DFT results

formula & space group & case & method & remark & result \\
\hline
VPt$_2$Se$_6$ & P$\bar{3}$m1, #164 & - & DFT-LDA & - & electronic density of states near the Fermi level (within about 0.2 eV) 0.362 states/eV per atom; spin polarization ratio near the Fermi energy 72.98 %; maximum local spin moment 1.423 μ_B \\
Ti2NbVSi4 & Pmmm & -4.5% biaxial strain in the (010) plane & TPSS & - & electronic density of states near the Fermi level (within about 0.2 eV) 0.442 states/eV per atom \\
La$_2$FeIr$_4$Ge$_3$ & P$\bar{4}$m2, #115 & - & PBEsol+SOC & not the ground state & electronic density of states near the Fermi level (within about 0.2 eV) 0.604 states/eV per atom; maximum local spin moment 2.489 μ_B; magnitude of the largest atomic orbital magnetic moment 0.089 μ_B \\
Fe3AlSn2 & P6/mmm & - & WC & - & electronic density of states near the Fermi level (within about 0.2 eV) 0.542 states/eV per atom; spin polarization ratio near the Fermi energy -51.96 %; maximum local spin moment 1.714 μ_B; orbital magnetic moment of the most magnetic element 0.080 μ_B \\
Ni3N & P6322 & +1% uniaxial strain along [1-100] & r2SCAN meta-GGA & - & electronic density of states near the Fermi level (within about 0.2 eV) 0.568 states/eV per atom; elastic strain energy 0.567 meV atom⁻¹; tension-positive uniaxial stress 1.890 GPa \\
Ge$_3$Si$_3$C$_4$ & Imm2, #44 & - & HSE06 hybrid DFT & - & electronic density of states near the Fermi level (within about 0.2 eV) 0.076 states/eV per atom \\
purple plague (AuAl$_2$) & - & +2% biaxial strain in the (111) plane & r2SCAN meta-GGA & - & electronic density of states near the Fermi level (within about 0.2 eV) 0.299 states/eV per atom; mean Fermi speed 10.84 10⁵ m/s; elastic strain energy 8.588 meV atom⁻¹; average in-plane stress (tensile positive) 4.023 GPa \\
Ta5Ni & P4/mmm & - & LAK & - & electronic density of states near the Fermi level (within about 0.2 eV) 1.075 states/eV per atom \\
WV2S4Se2 & P-6m2 & on the lattice of WTa2S4Se2 & HSE06+D3(BJ) & - & electronic density of states near the Fermi level (within about 0.2 eV) 0.070 states/eV per atom; spin polarization ratio near the Fermi energy 33.08 %; maximum local spin moment 1.256 μ_B \\
Ga$_5$As$_2$Bi$_3$ & I$\bar{4}$m2, #119 & - & DFT (PBEsol) & - & electronic density of states near the Fermi level (within about 0.2 eV) 0.092 states/eV per atom \\
AlBSb$_2$ & R3m, #160 & - & r²SCAN+rVV10 & - & electronic density of states near the Fermi level (within about 0.2 eV) 0.026 states/eV per atom \\
Ta$_3$NbN$_5$ & Cm, #8 & - & r2SCAN meta-GGA & - & electronic density of states near the Fermi level (within about 0.2 eV) 0.172 states/eV per atom \\